Simulation summary

rMS-RPBEl predicts that a (110) slab of Ti-Fe-Ir compound Ti2FeIr (Fm-3m, #225) (4.3-Å-thick slab) (remark: doubtful) has a density of states within about 0.2 eV of the Fermi level of 0.911 states/eV per atom, a spin polarisation near the Fermi level of -27.65 % and a largest spin moment on one atom of 1.655 μB.

DFT-HSE06 predicts that a neutral Se vacancy defect (Vac_Se) (site 2 of 4) in tantalum tungsten molybdenum selenide (TaW2MoSe8) (P-6m2, #187) (36-site supercell) has a density of states within about 0.4 eV of the Fermi level of 0.175 states/eV per atom.

DFT-PBEsol predicts that Cs6Sn2Bi5Sb (P1) (remark: doubtful: it relaxed to a cell whose proportions differ from the given one's by over 8%) has a volume of 45.8 Å³/atom.

SOGGA predicts that a (10-10) slab of Sc-Au-In compound ScAuIn (P63/mmc, #194) (4.1-Å-thick slab) (remark: doubtful: it includes the strain energy of another functional's geometry) has a surface energy of 1.46 J/m2.

DFT-PBEsol predicts that the Au-Pd compound Au4Pd3 (Immm, #71) has a transverse speed of sound in a polycrystal of 1.727 km/s and an elastic Debye temperature of 230.8 K.

DFT-HSE06 predicts that a (001) slab of Pt-Cu compound Pt2Cu (Cmcm, #63) (7.7-Å-thick slab) has a theoretical band gap of 0.00 eV.

PET-OMat-S (machine-learned potential) predicts that rubidium titanium chloride (Rb3TiCl6) (R-3, #148) has an elastic constant C44 of 4.25 GPa, a highest zone-centre vibration of the computed cell of 271.8 cm⁻¹, a Poisson's ratio (Hill average) of 0.360, a longitudinal speed of sound in a polycrystal of 2.794 km/s, a transverse speed of sound in a polycrystal of 1.305 km/s and an elastic Debye temperature of 135.8 K.

DFT-r2SCAN predicts that Al at the Si position (Al_Si) in Fe2GeSi (P4/mmm, #123) (1 of 8 replaced) has a substitution energy of -0.46 eV.

OFR2 predicts that Ta8GeS15 (R3m, #160) has a density of states within about 0.4 eV of the Fermi level of 0.516 states/eV per atom.

HISS gives a neutral In-on-Te antisite (site 1 of 3) in In3Ga2Te5 (C2/m) (30-atom cell) a density of states within about 0.4 eV of the Fermi level of 0.286 states/eV per atom.

r²SCAN+rVV10 gives a two-dimensional (2D) nanosheet of In7GaSe5S3 (Pm, #6) (N = 2 layers) a hole mass (harmonic mean over directions) of 3.592 m_e.

PET-OMAD-S (machine-learned potential) predicts that Al5AsSe4 (Immm, #71) has an energy of formation of -0.45 eV/atom.

DFT-r2SCAN gives Y6Ga6SeS2 (C2/m, #12) a density of states within about 0.4 eV of the Fermi level of 0.221 states/eV per atom and an energy of mixing from Y2Ga2Se and Y2Ga2S in the R-3m structure of 3.135 meV/atom.

DFT-PBEsol gives calcium copper germanide (CaCu2Ge) (P63/mmc, #194) a lowest optical phonon at the zone centre (negative if imaginary) of 54.26 cm⁻¹.

LAK predicts that neutral antisite Si on the Ge sublattice (Si_Ge) (next to 3 Ge and 1 Si) in SiGe (Imm2, #44) (32-site supercell) has a theoretical widest gap near the Fermi level of 1.060 eV and a theoretical gap between filled and empty levels of 1.060 eV. In experiments on Si0.5Ge0.5 (alloy, amorphous), the optical gap is 1.45 eV (film, hydrogenated a-Si,Ge:H, about 50 at.% Ge, glow discharge, Tauc plot).

DFT-r2SCAN gives a (110) slab of Gd-Ag-Zn compound Gd2AgZn (P4/mmm, #123) (7.6-Å-thick slab) a density of states within about 0.2 eV of the Fermi level of 0.976 states/eV per atom, a spin polarisation near the Fermi level of 19.46 % and a largest spin moment on one atom of 7.497 μB.

SevenNet-0 (machine-learned potential) predicts that calcium hafnium nitride (CaHfN2) (R-3m, #166) has an elastic constant C44 of 81.44 GPa, a Poisson's ratio (Hill average) of 0.222, a longitudinal speed of sound in a polycrystal of 5.798 km/s, a transverse speed of sound in a polycrystal of 3.467 km/s and an elastic Debye temperature of 483.6 K.

DFT-PBEsol gives a (001) slab of manganese silicide (MnSi2) (I4/mmm, #139) (11.0-Å-thick slab) a net moment of 0.11 μB/atom.

r²SCAN+rVV10 gives MgCo2V2O8 (C2/m) a largest spin moment on one atom of 2.604 μB.

SevenNet-0 (machine-learned potential) gives the Ba-Ca-Pt-Cu compound BaCa3Pt6Cu2 (R3m, #160) a transverse speed of sound in a polycrystal of 1.708 km/s and an elastic Debye temperature of 213.6 K.

DFT-r2SCAN predicts that the Nb-Cr-Al compound Nb5Cr4Al (P4/mmm, #123) has a lattice constant a of 3.130 Å and a lattice constant c of 15.45 Å.

DFT-r2SCAN predicts that the (110) surface of WSi (P4/nmm) (11.2 Å film) has a density of states within about 0.2 eV of the Fermi level of 0.422 states/eV per atom.

HISS+SOC gives a (001) slab of tantalum niobium carbide (Ta4NbC4) (I4/m, #87) (8.9-Å-thick slab) a theoretical band gap of 0.00 eV.

DFT-PBEsol gives C substituting for B in Hf2Ru6B (Fm-3m) (1 in 4) a density of states within about 0.4 eV of the Fermi level of 1.095 states/eV per atom.